Al(CH3CH(CH2)CH3)Cl2* → AlCl2* + CH3CH(CH2)CH3* on the Al-terminated NiAl(100) surface
functional: optB88-vdW//rev-vdW-DF2
remark: the same calculation in rev-vdW-DF2 missed its lab check; the barrier may be far too high, as the top wasn't joined to the reactant; no saddle, as the path falls straight to the products
peak energy of the proposed reaction pathway with respect to the adsorbed reactant: 0.59 eV
highest energy on the proposed pathway, relative to the vapor-phase reactant: -2.23 eV

amorphous InGaZnO4 network, reaction Zn-O + NH3 → Zn-NH2 + H-O of one molecule with one Zn-O bond, at one 1.97 Å bond picked for a low transition state, with the attacked Zn bonded to 5 O, and the leaving O to 2 Zn, 1 Ga and 1 In at angles of 91°, 104° and 148° to the bond
functional: r²SCAN on r²SCAN+rVV10 geometries
remark: barely checked against measurements; a learned potential made the glass; other bonds change too; probably about 0.2 eV too low, to judge by coupled cluster on molecules; the search is unsure in glasses with a metal; the attacked bond doesn't fully break; includes a lasting rearrangement of the glass; a higher saddle may lie on the way
barrier height ΔE‡ relative to the infinitely separated molecule and glass: 0.29 eV

m-HfO2, vacancy–vacancy defect pair (V(Hf)–V(O)), O site type: 3 × Hf at mean 2.08 Å, spin polarization 1 μB at q = -1 and 0 μB at q = -2
functional: DD-r²SCAN
remark: one charge is never the lowest (negative U); the carrier changes its orbital on the way; the host also self-traps holes; such barriers missed their lab check, and real ones can be far lower
Marcus barrier height for hole trapping at the defect with charge -2: 0.03 eV

bare β-Si3N4(0001), surface Si atom (bonded to 3 N, and to Co of the adsorbate; 0.2 Å below the adsorbate-free surface's top heavy atom) beside intact adsorbed dicobalt hexacarbonyl tert-butylacetylene, coverage 0.67 per nm²
functional: r²SCAN+rVV10
remark: the surface is metastable, as it has a lower form; partly dissociated, with a bond stretched by over 18%; at best metastable, as a reacted form is lower; a bond of the surface opens
shortest Si-N bond distance: 1.73 Å
maximum Si–N bond length: 1.80 Å
length of the Si-Co bond to the adsorbed species: 2.22 Å

α-Al2O3, Ag interstitial (Ag(i)), lowest formation energy configuration for each q
functional: hybrid DFT (HSE06)
remark: the supercell may bias an open shell's anisotropy; not checked against measurements
P_min (q = +2, E_F at VBM), lowest principal value of the elastic dipole tensor P_ij (P > 0 for expansion): 18.4 eV
intermediate principal value of the force dipole tensor (elastic dipole, positive for dilation of the crystal) in the +2 charge state, E_F at the valence band top: 21.8 eV
highest principal component of the elastic dipole tensor, P_max (charge state +2, Fermi level at the valence band maximum, positive for expansion of the host): 49.9 eV

diffusion of oxygen along the Σ3 (111)[1-10] symmetrical tilt grain boundary in body-centered cubic tantalum
functional: DFT-PBEsol
remark: the same calculation in r2SCAN missed its lab check
solute segregation energy from the preferred site in bulk tantalum (negative for binding): -0.62 eV

gaseous Pt(acac)2, name: bis(acetylacetonato)platinum
functional: G0W0@ωB97X-D3(BJ)//ωB97X-D3(BJ)
remark: not checked against measurements
electron binding energy of occupied level 1, numbered downward from the highest with degenerate levels taken together: 7.7 eV
electron binding energy of occupied level 2, numbered downward from the highest with degenerate levels taken together: 8.2 eV
electron binding energy of occupied level 3, numbered downward from the highest with degenerate levels taken together: 8.3 eV
electron binding energy of occupied level 4, numbered downward from the highest with degenerate levels taken together: 8.8 eV
electron binding energy of occupied level 5, numbered downward from the highest with degenerate levels taken together: 8.9 eV
electron binding energy of occupied level 6, numbered downward from the highest with degenerate levels taken together: 9.5 eV

As vacancy near the heterointerface of In0.5Ga0.5P grown pseudomorphically on GaAs(001), depth 2.1 Å in GaAs from interface 1, 4 Ga nearest neighbours
functional: DFT (r2SCAN)
remark: one site in one model; one charge is only metastable; the same calculation in HSE06 missed its lab check
(+3/+2) charge transition level above the VBM of GaAs: -0.18 eV
(+3/+1) charge transition level above the VBM of GaAs: -0.30 eV
(+2/+1) charge transition level above the VBM of GaAs: -0.42 eV

gaseous AlCl(NMe3), name: chloro(trimethylamine)aluminium
functional: G0W0@ωB97X-D3(BJ)//ωB97X-D3(BJ)
remark: not checked against measurements
electron binding energy of occupied level 14, numbered downward from the highest with degenerate levels taken together: 29.8 eV

β-Ga2O3 [C2/m], Fe on Ga's site next to S on O's site, charge +2, spin 5/2, on the O site with 3 Ga at a mean 1.91 Å and the Ga site with 6 O at a mean 2.00 Å, about C1 symmetry, nucleus: Fe with 5 O at 1.94 to 2.10 Å and 1 S at 2.63 Å, part of the defect and with the most spin
functional: DD-PBE0 on HSE06 geometries
remark: transition-metal guests' couplings missed their lab check; the orbital term is left out, and may be large
A_iso(⁵⁷Fe): -19.9 MHz
anisotropic ⁵⁷Fe hyperfine coupling constant b (A∥ = a + 2b): -0.14 MHz

a-GaZnO (Ga:Zn = 5:1), H atom (of a hydroxyl; nearest O at 0.968 and 2.68 Å; its O has Ga at 1.89 Å (which has 4 O), Ga at 1.94 Å (4 O)) at interstitial H (charge +1; as a hydroxyl; nearest metals Ga at 2.5 Å, Ga at 2.6 Å, Ga at 3.1 Å, Ga at 3.4 Å and Ga at 3.5 Å)
functional: HSE06 on r²SCAN geometries
remark: such values missed their lab check, which had only other elements; a learned potential made the glass
NQCC C_Q for ²H: 0.293 MHz
electric field gradient asymmetry parameter: 0.09

(V_O + H) complex near the SiO2/Si0.25Ge0.75(001) interface, Si0.25Ge0.75 relaxed, 0.0 Å from interface 1 on the amorphous SiO2 side
functional: TASK
remark: one site in one model; one charge is only metastable; the same calculation in HSE06 missed its lab check
(0/-1) charge transition level above the VBM of Si0.25Ge0.75: -0.11 eV